* AgIr5La8 in I-4: DFT-r2SCAN maximum ρλ over the transport axes 85.6 ×10⁻¹⁶ Ω m²